Simulation summary

With PET-MAD-S 1.6+D3(BJ) (machine-learned potential), we obtain for monoclinic RbClF₂ (C2/m) a shear modulus (VRH average) of 7.64 GPa, a VRH Young's modulus of 19.97 GPa, a ν_VRH of 0.306, a longitudinal sound velocity vl (polycrystalline) of 3.092 km/s, a vt (polycrystal) of 1.634 km/s and an elastic-constant Debye temperature TD of 191.1 K.
Calculations on NaLiSe (P42/mmc) with PET-MAD-S 1.6 (machine-learned potential) yield a shear modulus (VRH average) of 14.07 GPa, a VRH Young's modulus of 36.42 GPa, an elastic stiffness constant C11 of 54.04 GPa, an elastic stiffness constant C12 of 17.71 GPa, an elastic stiffness constant C13 of 16.77 GPa and an elastic stiffness constant C33 of 54.68 GPa.
Calculations on rhombohedral InGeTe₃ (R3̄) with PET-OMAD-S+D3(BJ) (machine-learned potential) yield a shear modulus (VRH average) of 17.14 GPa, a VRH Young's modulus of 44.82 GPa, an elastic stiffness constant C11 of 73.24 GPa, an elastic stiffness constant C12 of 25.97 GPa, an elastic stiffness constant C13 of 26.58 GPa and an elastic stiffness constant C33 of 49.50 GPa.
With rev-vdW-DF2, we obtain for monoclinic ZrTeS₄ (P2/m) a shear modulus (VRH average) of 22.75 GPa, a VRH Young's modulus of 55.73 GPa and a ν_VRH of 0.225.
With PET-OMAD-S (machine-learned potential), we obtain for BeTi (Pm-3m) a shear modulus (VRH average) of 73.86 GPa, a VRH Young's modulus of 185.7 GPa, an elastic stiffness constant C11 of 178.3 GPa, an elastic stiffness constant C12 of 102.3 GPa, an elastic stiffness constant C44 of 115.0 GPa and a ν_VRH of 0.257.
Calculations on triclinic Hf₃Se₂S₃Te (P1) with PET-OMat-S+D3(BJ) (machine-learned potential) yield a shear modulus (VRH average) of 25.38 GPa, a VRH Young's modulus of 60.64 GPa, a frequency of the highest optical mode at Γ in the computed cell of 303.4 1/cm, an enthalpy of mixing ΔH_mix from the R3 end members Hf₃Se₅Te and Hf₃S₅Te of 0.653 meV/atom and a ν_VRH of 0.195.
With PBEsol, we obtain for tetragonal Sn₂CdBeAs₄ (I4̄2m) a shear modulus (VRH average) of 32.02 GPa, a VRH Young's modulus of 81.79 GPa, an elastic stiffness constant C11 of 93.18 GPa, an elastic stiffness constant C12 of 46.15 GPa, an elastic stiffness constant C13 of 47.03 GPa and an elastic stiffness constant C33 of 84.56 GPa.
Calculations on rhombohedral GaAl₄As₃Bi₂ (R3m) with PET-OMAD-S (machine-learned potential) yield a shear modulus (VRH average) of 26.24 GPa, a VRH Young's modulus of 67.49 GPa, an elastic stiffness constant C11 of 89.33 GPa, an elastic stiffness constant C12 of 34.01 GPa, an elastic stiffness constant C13 of 30.50 GPa and an elastic stiffness constant C33 of 105.1 GPa.
With MACE-MPA-0 (machine-learned potential), we obtain for rhombohedral HfSc₂PbO₆ (R3) a shear modulus (VRH average) of 57.65 GPa, a VRH Young's modulus of 152.2 GPa, an elastic stiffness constant C11 of 245.3 GPa, an elastic stiffness constant C12 of 124.4 GPa, an elastic stiffness constant C13 of 87.75 GPa and an elastic stiffness constant C33 of 197.2 GPa.
Calculations on orthorhombic GaNb₆Ti (Amm2) with PET-OMat-S (machine-learned potential) yield a shear modulus (VRH average) of 27.62 GPa, a VRH Young's modulus of 78.06 GPa, a ν_VRH of 0.413, a longitudinal sound velocity vl (polycrystalline) of 4.867 km/s, a vt (polycrystal) of 1.874 km/s and an elastic-constant Debye temperature TD of 242.3 K.
Calculations on monoclinic InAg₅F₈ (C2/m) with PBEsol yield a shear modulus (VRH average) of 6.51 GPa, a VRH Young's modulus of 18.57 GPa, a ν_VRH of 0.427, a longitudinal sound velocity vl (polycrystalline) of 2.880 km/s and a vt (polycrystal) of 1.030 km/s.
With SevenNet-0+D3(BJ) (machine-learned potential), we obtain for monoclinic HfBaN₂O₈ (C2/m) a shear modulus (VRH average) of 27.30 GPa, a VRH Young's modulus of 69.83 GPa, a ν_VRH of 0.279, a longitudinal sound velocity vl (polycrystalline) of 4.281 km/s, a vt (polycrystal) of 2.371 km/s and an elastic-constant Debye temperature TD of 330.7 K.
Calculations on tetragonal ZnNa₂OTe (P4/mmm) with PBEsol yield a shear modulus (VRH average) of 26.44 GPa, a VRH Young's modulus of 66.77 GPa, an elastic stiffness constant C11 of 78.23 GPa, an elastic stiffness constant C12 of 2.16 GPa, an elastic stiffness constant C13 of 48.02 GPa and an elastic stiffness constant C33 of 136.5 GPa.
Calculations on Au2SnSb (R-3m) with MACE-MPA-0 (machine-learned potential) yield a shear modulus (VRH average) of 10.71 GPa, a VRH Young's modulus of 30.44 GPa, an elastic stiffness constant C11 of 82.33 GPa, an elastic stiffness constant C12 of 51.74 GPa, an elastic stiffness constant C13 of 62.11 GPa and an elastic stiffness constant C33 of 65.74 GPa.
With MACE-MPA-0 (machine-learned potential), we obtain for trigonal Al₄In₂N₃P₃ (P3m1) a shear modulus (VRH average) of 39.97 GPa, a VRH Young's modulus of 106.0 GPa, an elastic stiffness constant C11 of 153.8 GPa, an elastic stiffness constant C12 of 75.96 GPa, an elastic stiffness constant C13 of 67.76 GPa and an elastic stiffness constant C33 of 184.2 GPa.
With MACE-MPA-0 (machine-learned potential), we obtain for Lu2PdAg (P4/mmm) a shear modulus (VRH average) of 29.79 GPa, a VRH Young's modulus of 79.35 GPa, an elastic stiffness constant C11 of 123.5 GPa, an elastic stiffness constant C12 of 64.83 GPa, an elastic stiffness constant C13 of 59.27 GPa and an elastic stiffness constant C33 of 100.0 GPa.
Calculations on orthorhombic NiPtIrZr (Pmmm) with MACE-MPA-0 (machine-learned potential) yield a shear modulus (VRH average) of 117.2 GPa, a VRH Young's modulus of 299.5 GPa, a ν_VRH of 0.278, a longitudinal sound velocity vl (polycrystalline) of 5.123 km/s, a vt (polycrystal) of 2.841 km/s and an elastic-constant Debye temperature TD of 379.0 K.
With PBEsol, we obtain for orthorhombic Pb₂Sn₂S₃Se (Pmmm) a shear modulus (VRH average) of 30.56 GPa, a VRH Young's modulus of 78.20 GPa, a frequency of the highest optical mode at Γ in the computed cell of 208.2 1/cm, a ν_VRH of 0.279, a longitudinal sound velocity vl (polycrystalline) of 3.843 km/s and a vt (polycrystal) of 2.127 km/s.
Calculations on tetragonal Zn₃LaSi (P4mm) with MACE-MPA-0 (machine-learned potential) yield a shear modulus (VRH average) of 45.33 GPa, a VRH Young's modulus of 113.4 GPa, an elastic stiffness constant C11 of 123.9 GPa, an elastic stiffness constant C12 of 49.23 GPa, an elastic stiffness constant C13 of 50.98 GPa and an elastic stiffness constant C33 of 134.8 GPa.
With PET-MAD-S 1.6+D3(BJ) (machine-learned potential), we obtain for trigonal Bi₄Sb₂S₃ (P3̄m1) a shear modulus (VRH average) of 23.44 GPa, a VRH Young's modulus of 60.65 GPa, an elastic stiffness constant C11 of 96.09 GPa, an elastic stiffness constant C12 of 37.74 GPa, an elastic stiffness constant C13 of 35.95 GPa and an elastic stiffness constant C33 of 52.06 GPa.
Calculations on trigonal RhSrO₆I (P312) with SevenNet-l3i5 (machine-learned potential) yield a shear modulus (VRH average) of 38.05 GPa, a VRH Young's modulus of 100.0 GPa, an elastic stiffness constant C11 of 176.6 GPa, an elastic stiffness constant C12 of 91.63 GPa, an elastic stiffness constant C13 of 54.27 GPa and an elastic stiffness constant C33 of 102.5 GPa.
Calculations on cubic MoVNb₂ (Fm3̄m) with MACE-MPA-0 (machine-learned potential) yield a shear modulus (VRH average) of 30.61 GPa, a VRH Young's modulus of 87.17 GPa, an elastic stiffness constant C11 of 330.4 GPa, an elastic stiffness constant C12 of 120.8 GPa, an elastic stiffness constant C44 of 8.87 GPa and a ν_VRH of 0.424.
Calculations on tetragonal Al₂CuTi (P4/mmm) with EAM (force field) (remark: doubtful: it relaxed to a cell whose proportions differ from the given one's by over 8%) yield a shear modulus (VRH average) of 35.57 GPa, a VRH Young's modulus of 92.68 GPa, an elastic stiffness constant C11 of 110.8 GPa, an elastic stiffness constant C12 of 75.03 GPa, an elastic stiffness constant C13 of 59.96 GPa and an elastic stiffness constant C33 of 98.59 GPa.
Calculations on monoclinic Sn₂SiGe₃ (Cm) with PET-MAD-S 1.6 (machine-learned potential) yield a shear modulus (VRH average) of 31.93 GPa, a VRH Young's modulus of 80.48 GPa, a ν_VRH of 0.260, a hardness (Vickers, empirical estimate) of 4.821 GPa, a longitudinal sound velocity vl (polycrystalline) of 4.395 km/s and a vt (polycrystal) of 2.501 km/s.
Calculations on tetragonal Tl₄SbPBi₂ (I4̄) with MACE-MPA-0 (machine-learned potential) yield a shear modulus (VRH average) of 4.59 GPa, a VRH Young's modulus of 13.14 GPa, an elastic stiffness constant C11 of 39.03 GPa, an elastic stiffness constant C12 of 28.94 GPa, an elastic stiffness constant C13 of 28.44 GPa and an elastic stiffness constant C33 of 38.00 GPa.
Calculations on tetragonal Pd₂PtMg (P4/mmm) with PET-OMat-S (machine-learned potential) yield a shear modulus (VRH average) of 42.24 GPa, a VRH Young's modulus of 115.3 GPa, an elastic stiffness constant C11 of 166.4 GPa, an elastic stiffness constant C12 of 123.3 GPa, an elastic stiffness constant C13 of 133.4 GPa and an elastic stiffness constant C33 of 174.8 GPa.
Calculations on rhombohedral CuMgBa₂ (R3m) with MACE-MPA-0 (machine-learned potential) yield a shear modulus (VRH average) of 5.62 GPa, a VRH Young's modulus of 14.17 GPa, an elastic stiffness constant C11 of 18.54 GPa, an elastic stiffness constant C12 of 7.32 GPa, an elastic stiffness constant C13 of 5.14 GPa and an elastic stiffness constant C33 of 17.04 GPa.
With MACE-MPA-0 (machine-learned potential), we obtain for tetragonal Zn₂CdMg₅O₈ (P4/mmm) a shear modulus (VRH average) of 78.80 GPa, a VRH Young's modulus of 200.5 GPa, an elastic stiffness constant C11 of 270.0 GPa, an elastic stiffness constant C12 of 72.79 GPa, an elastic stiffness constant C13 of 103.5 GPa and an elastic stiffness constant C33 of 219.9 GPa.
With PET-OMAD-S (machine-learned potential), we obtain for tetragonal IrTa (P4/mmm) a shear modulus (VRH average) of 107.2 GPa, a VRH Young's modulus of 285.2 GPa, an elastic stiffness constant C11 of 447.6 GPa, an elastic stiffness constant C12 of 161.1 GPa, an elastic stiffness constant C13 of 204.8 GPa and an elastic stiffness constant C33 of 479.1 GPa.
Calculations on Fe5Si (Cmmm) with PET-OMat-S (machine-learned potential) yield a shear modulus (VRH average) of 76.36 GPa, a VRH Young's modulus of 195.2 GPa, a ν_VRH of 0.278, a longitudinal sound velocity vl (polycrystalline) of 5.702 km/s, a vt (polycrystal) of 3.161 km/s and an elastic-constant Debye temperature TD of 469.6 K.
With SevenNet-l3i5 (machine-learned potential), we obtain for tetragonal InAlZn₄La₆ (I4/mmm) a shear modulus (VRH average) of 15.62 GPa, a VRH Young's modulus of 42.27 GPa, an elastic stiffness constant C11 of 77.03 GPa, an elastic stiffness constant C12 of 21.95 GPa, an elastic stiffness constant C13 of 44.02 GPa and an elastic stiffness constant C33 of 57.31 GPa.
With MACE-MPA-0 (machine-learned potential), we obtain for cubic aluminum niobate (F4̄3m) a shear modulus (VRH average) of 17.30 GPa, a VRH Young's modulus of 48.46 GPa, an elastic stiffness constant C11 of 96.06 GPa, an elastic stiffness constant C12 of 73.58 GPa, an elastic stiffness constant C44 of 23.10 GPa and a ν_VRH of 0.400.